crystal	symmetry	case	functional	remark	result
α-TeO2	-	Al(Te)	DFT (r2SCAN)	-	QTAIM charge of the Al atom with the defect in the -1 charge state 2.59 e; QTAIM charge of the Al atom with the defect in the -3 charge state 2.60 e
disordered RuO2 layer on Ru(0001), with 3.8 OH per nm² (a model of ruthenium's native oxide)	-	reaction H2 → H* + H*, 1.57 nm² cell	r2SCAN+rVV10	this method missed its lab check on barriers; one patch of a glass that a learned potential made	activation barrier from the adsorbed state 0.07 eV; E_TS relative to the separated reactants -0.20 eV
Cu substituting for one Rh atom 0.7 Å beneath the stepped Rh(211) surface	-	-	BEEF-vdW on rescaled rev-vdW-DF2 geometries	the same calculation in rev-vdW-DF2 missed its lab check on pure metals	E_sub (Cu replacing Rh, solid Cu and Rh as references) -0.10 eV; segregation energy E_seg with respect to the same type of site at a depth of 4.5 Å (negative if this site is favoured) -0.46 eV
the gas-phase abstraction SiH2Cl2 + NH2 → SiHCl2 + NH3	-	-	transition-state theory with Eckart tunneling on ωB97M-V//ωB97X-D3(BJ)	-	log10 P_rxn (per collision, T = 100 °C, high-pressure limit) -5.6; log10 P_rxn (per collision, T = 200 °C, high-pressure limit) -5.2; log10 P_rxn (per collision, T = 300 °C, high-pressure limit) -4.9; log10 P_rxn (per collision, T = 400 °C, high-pressure limit) -4.7
w-ZnO with 2.08% Se on the anion sublattice	-	stress-free, Zn48O47Se cell	hybrid DFT (HSE06)	the same calculation in r2SCAN+rVV10 missed its lab check	ε_xx^∞ (x ⊥ c) 3.81; ε_∞ parallel to c 3.88
pristine Ru(0001)	-	reaction HfCl4 → HfCl3* + Cl* at a full inhibitor layer of butanoic acid (bound by nPrCOOH → C4H7O2* + ½ H2; 6.3 per nm²), less one molecule per cell,, 1.57 nm² cell	rev-vdW-DF2//r2SCAN+rVV10	not checked against measurements; includes a rearrangement of the surface; the inhibitors move aside, over an unknown barrier	reaction energy from the separated reactants to the adsorbed products -1.59 eV
amorphous In-Ga-Zn oxide (In:Ga:Zn = 1:1:2)	-	O atom (neighbours Ga at 1.92 Å (which has 5 O), Zn at 2.04 Å (4 O), Zn at 2.14 Å (4 O), In at 2.19 Å (6 O); 2.29 Å from the defect) at an O vacancy holding one H (charge +1; as H on metal; the missing O was bonded to 1 In, 1 Ga and 2 Zn; nearest metals Zn at 1.6 Å, In at 2.0 Å, Ga at 2.5 Å, Zn at 3.1 Å and Zn at 3.3 Å)	DFT (r2SCAN)	not checked against measurements; a learned potential made the glass; includes a lasting rearrangement of the glass; without the cell's charged background, about 0.2 eV higher per unit of positive charge; with the core hole its sign may differ	initial-state O 1s core-level shift (CLS) from the mean O binding energy in the defect-free film 0.12 eV; initial-state ΔBE(O 1s) vs. the same atom without the defect 0.69 eV
monoclinic HfO2	P21/c, #14	Mo(Hf), net spin 2 μB at charge 0 and 3 μB at charge -1	hybrid DFT (HSE06)	the host also self-traps holes; such energies were too low in their lab check	E_em for hole capture at q = -1 (vertical, if radiative) 2.66 eV; vertical photoionisation energy for hole release from charge state 0 5.40 eV
β-Si3N4	P63/m	Ge on Si's site, charge -1, spin 1/2, about Cs symmetry, nucleus: Si with 4 N at 1.70 to 1.75 Å, 3.15 Å from the atom with the most spin	PBEsol on HSE06 geometries	this charge is never the stable one; the isotropic part lacks core polarization	²⁹Si isotropic hyperfine coupling constant -24.8 MHz; anisotropic HF interaction constant b for ²⁹Si (defined by A∥ = a + 2b) -0.93 MHz
intermediate in the aqueous oxidation of the Si-H bond of Si(OSiH3)(SiH3)2-H (a cluster model of silicon's native oxide) by HO2⁻	-	3 further explicit waters, etchant at 1 mol/L, multistep oxidation; at this point: adduct	ωB97M-V/SMD//B3LYP-D4	-	Si–H(leaving group) Wiberg bond index 0.88; intrinsic atomic orbital (IAO) charge on the Si center 0.71 e; IAO charge q(H) of the leaving atom -0.17 e
e + ZrBr3 → Br + ZrBr2+ + 2e (dissociative ionization, gas phase)	-	-	B2GP-PLYP-D3(BJ)//ωB97X-D3(BJ)	not checked against measurements	0 K thermochemical limit for the reaction 11.75 eV
second transition state in the aqueous cleavage of the Si-O bond of SiF3-OSO2OH (a cluster model of SiO2 in sulfuric acid) by OH⁻	-	3 further explicit waters, etchant at 1 mol/L, associative path; at this point: H transfer	ωB97M-V/SMD//B3LYP-D4	-	Si–O(leaving group) Wiberg bond index 0.63; intrinsic atomic orbital (IAO) charge on the Si center 2.03 e; IAO charge q(O) of the leaving atom -0.96 e
aqueous cleavage of the Si-O bond of Si(OSiH3)2(CH3)-OSiH3 (a cluster model of a low-k organosilicate) by acetic acid	-	3 further explicit waters, etchant at 1 mol/L, direct path with no adduct	ωB97M-V/C-PCM//B3LYP-D4	this method missed its lab check	free energy of activation ΔG_act (25 °C, max. rise from reactants or any prior minimum) 107.6 kJ/mol; log10 of the per-bond transition state theory rate in s⁻¹ at 25 °C in 1 M etchant -6.1
amorphous SiO2 film with Mo(110) top and bottom electrodes and 1.8 × 10¹⁴ cm⁻² of extra oxygen	-	model's 38 Si atoms bonded to four O in the amorphous SiO2 in a stack	PBEsol on r2SCAN geometries	atoms' shifts narrowly missed their lab check; one small model of the interface; the stack has a lower, rebuilt form; the shift's zero is unsure by a few tenths of an eV; the frozen core made Si's shifts 12% too large in test molecules	Si 2p ΔBE (initial state, mean) vs. the a-SiO2 average at 3–5.5 Å from the metal 0.03 eV; lowest Si 2p binding energy shift without final-state screening, with zero at the mean line in amorphous SiO2 at a distance of 3 to 5.5 Å from the metal -0.33 eV; upper end of the range of initial-state Si 2p XPS shifts relative to the mean line 3 to 5.5 Å away from the metal in amorphous SiO2 0.52 eV
bcc Mo(110) / Mo-terminated W5Si3-type Mo5Si3(110) junction	-	listed from the bottom up, matched at 18:4 surface cells, strained by up to 1.8%, each crystal's close-packed rows turned from the last one's by 7°	DFT (r2SCAN)	an idealized interface	vertical spacing between the top Mo plane and the bottom Mo5Si3 plane 2.43 Å; nearest-neighbor Mo-Si separation between the lower Mo and the upper Mo5Si3 2.59 Å; shortest Mo-Mo distance (between the lower Mo and the upper Mo5Si3) 2.36 Å
amorphous TiO2 with 4.1 OH per 100 Å² of surface	-	tetrakis(tert-butoxo)hafnium adsorbed, 1.46 nm² cell, gas at 10 Pa	transition-state theory on rev-vdW-DF2//r2SCAN+rVV10	not checked against measurements; crowded by its periodic images; one patch of a glass that a learned potential made	log10(θ) at adsorption-desorption equilibrium for the intact molecule, 250 °C, reactions ignored -0.2
Al2O3/SiO2/Si(001)	-	Si atom (bonded to 4 O at 1.59 to 1.70 Å; 2.4 Å into the amorphous SiO2 from the Si/SiO2 interface at the channel's upper face) in a stack	hybrid DFT (HSE06)	one small model of the interface	silicon partial atomic charge (IAO scheme, ground state) 1.81 e
single Mo adatom on W(110) with 0.25 ML Sn substituted into the top layer	-	-	r2SCAN+rVV10	not checked against measurements; the added element's arrangement is assumed	minimum activation energy for surface diffusion by hopping 1.822 eV; adatom–substrate atom exchange barrier 2.025 eV
tetragonal RhNiAs	P4/nmm, #129	r2SCAN structure	r2SCAN + SOC + Boltzmann transport with a constant mean free path	the same calculation in r2SCAN missed its lab check	ordinary low-field Hall coefficient R_H for B ∥ a at 295 K (negative for electrons) -4.26 ×10⁻¹⁰ m³/C; ordinary Hall coefficient R_0 in the low-field limit (T = 295 K, H ∥ c, negative for electrons) 0.767 ×10⁻¹⁰ m³/C; 295 K ordinary Hall coeff. (low field, avg. over directions, − for electrons, + for holes) -2.59 ×10⁻¹⁰ m³/C
reaction SiN(C(CH3)(NCH(CH3)2))(CH(CH3)2)* → iPr-amd* + Si* on Si-terminated CoSi2(111)	-	iPr-amd: N,N'-diisopropylacetamidinate	rev-vdW-DF2	a much lower path may exist	stretched N-Si bond length in the TS geometry (bond breaking) 2.45 Å; abs(ν_imag) at the TS, rigid slab 51 cm-1; q_Bader(ads) at the TS -0.26 e; ΔE_ZPE‡ for the forward reaction -0.10 eV
amorphous In-Ga oxide (In:Ga = 1:1)	-	O atom (bonded to 2 In and 1 Ga at 1.95 to 2.14 Å), defect-free, quenched sample 1	LAK on r2SCAN geometries	such values missed their lab check; a learned potential made the glass	NQCC C_Q for ¹⁷O 3.75 MHz
fluorinated monoclinic ZrO2(-111), with 18.0 F per nm²	-	reaction Zr(Me2amd)* + 3 F* → Zr vacancy + ZrF3(Me2amd)(g) (Me2amd = N,N'-dimethylacetamidinate) at a top Zr atom (originally bonded to already come out onto the surface, 6.4 Å from its site, and has 6 F), in a rebuilt form of the surface, 1.33 nm² cell	ωB97M-V//r2SCAN+rVV10	not checked against measurements; includes a rearrangement of the surface; the surface has many rebuilt forms, and lower ones may exist; the surface is metastable, as it has a lower form	desorption energy (E_des) of the etch product 3.10 eV
gas-phase reaction Ru(tBu-amd)2(CO)2 → Ru(tBu-amd)(CO)2 + tBu-amd	-	tBu-amd: N,N'-di-tert-butylacetamidinato	a collision-limit estimate on ωB97M(2)//PBE0-D3(BJ)	not checked against measurements	log10 k_∞ (s⁻¹), upper bound, 200 °C -15.0; log10 k_∞ (s⁻¹), upper bound, 300 °C -8.3; log10 k_∞ (s⁻¹), upper bound, 400 °C -3.5
amorphous Al2O3 with 7.2 F atoms/nm²	-	Ga atom (in C2H6Ga; bonded to 2 C, and to F of the surface) of reacted GaMe3 (split into C2H6Ga (on F) and CH3 (on Al)), coverage 0.90 per nm²	r2SCAN ΔSCF on r2SCAN+rVV10 geometries	not checked against measurements; one small patch, and a learned potential made the glass; the surface is metastable, as it has a lower form; other products may be lower	Ga 2p3/2 binding energy shift relative to Ga bonded to 3 C in gas-phase trimethylgallium 2.39 eV; initial-state part of the Ga 2p3/2 shift (relative to Ga bonded to 3 C in gaseous GaMe3) 2.84 eV; final-state (screening) part of the Ga 2p3/2 shift (relative to Ga bonded to 3 C in gaseous GaMe3) -0.45 eV
monoclinic Ga2O3	-	H(O), threefold (two tetrahedral Ga neighbors) O site, charge +1, no free-carrier scattering, 1e20 defects/cm³, averaged over directions	HSE06 (partly with r2SCAN force constants) + T-matrix and Boltzmann transport	the same calculation in r2SCAN missed its lab check on dopants that give free carriers; the defect's scattering is probably a little low	κ_lat at 300 K with boundary scattering (L = 20 nm) 5.21 W/m-K; κ_lat at 300 K with boundary scattering (L = 100 nm) 8.21 W/m-K; κ_lat at 300 K with boundary scattering (L = 1000 nm) 12.3 W/m-K
O vacancy with 2 added H atoms near the amorphous Al2O3/amorphous InGa3Zn2O8 interface	-	1.2 Å into the amorphous Al2O3 from interface 1	DFT (r2SCAN)	one site in one model; a nearby site is lower; a lower state of another sort isn't counted; includes a wider rearrangement of the stack; a lower structure may be missing; the passivant doesn't stay bonded at the defect; its depth differs with its charge; not checked against measurements	energy change on passivation, atoms exchanged with H2 molecules, Fermi level at midgap of amorphous InGa3Zn2O8 (negative if exothermic) -2.19 eV
wurtzite GaN with Mg on 4.17% of the cation sites and Nb on 2.08% of the cation sites	-	stress-free, one quasi-random Ga45Mg2NbN48 cell, uniform polarization reversal through the layered hexagonal structure	DFT (LDA)	the same calculation in r2SCAN+rVV10 missed its lab check; real films switch at far lower fields	intrinsic coercive field for forward switching, from the steepest slope of the energy path 36.9 MV/cm; backward-switching intrinsic E_c, from the steepest gradient of the energy–polarization path 37.0 MV/cm
pseudomorphic Nb on Pt(100)	-	-	DFT-PBEsol	the same calculation in r2SCAN+rVV10 missed its lab check on wetting	formation energy per atom of monolayer 1 relative to the unstrained bulk metal (negative = wetting) -0.40 eV; incremental formation energy per atom of layer 2 vs. unstrained bulk metal -0.29 eV; incremental formation energy per atom of layer 3 vs. unstrained bulk metal 0.30 eV; areal energy cost of depositing the first monolayer from the bulk metal (negative if favorable) -0.84 J/m²; energy of the substrate-capped first monolayer relative to the uncapped overlayer, per film atom -1.62 eV
Ru at the coincidence interface of Cu(111) with Ru(0001)	-	one solute atom per 0.72 nm², matched at 13:12 surface cells, rotated by 16.1°, Ru strained by -2.7% and -2.7%	DFT-PBEsol	the same calculation in r2SCAN missed its lab check; an idealized interface, with no sites tried inside the Ru; the conductor would break within itself first	solute-induced change in the work of separation per solute atom in the Rice-Wang model, solute on the Ru side after fracture (negative = embrittling) 1.13 eV
amorphous InGaZnO4	-	O atom (bonded to 2 In and 1 Zn; 3.25 Å from the defect) at an O vacancy (charge 0; the missing O was bonded to 2 In, 1 Ga and 1 Zn; nearest metals Ga at 1.4 Å, In at 2.0 Å, Zn at 2.5 Å, In at 2.7 Å and Zn at 3.2 Å)	HSE06 on r2SCAN geometries	such values missed their lab check; a learned potential made the glass	NQCC C_Q for ¹⁷O 6.01 MHz
CdCu2 Laves phase	P63/mmc, #194	r2SCAN structure	r2SCAN + Boltzmann transport with a constant relaxation time	this method missed its lab check on Hall coefficients for a constant mean free path	ordinary low-field Hall coefficient R_H for B ∥ a at 295 K (negative for electrons) -2.16 ×10⁻¹⁰ m³/C; ordinary Hall coefficient R_0 in the low-field limit (T = 295 K, H ∥ c, negative for electrons) -1.67 ×10⁻¹⁰ m³/C; 295 K ordinary Hall coeff. (low field, avg. over directions, − for electrons, + for holes) -2.00 ×10⁻¹⁰ m³/C
SiO2(101) surface in the α-cristobalite phase with a silanol number of 4.9 OH/nm² (single silanols)	-	etch step (*O)3SiF + PF3(g) → (*O)2SiF2 + *OPF2 (PF3 breaking the Si-O back bond), 1.63 nm² cell	rev-vdW-DF2//r2SCAN+rVV10	not checked against measurements	energy change on adsorption of the intact reactant (negative if bound) -0.26 eV; energy change on forming the product from the separated reactants 0.62 eV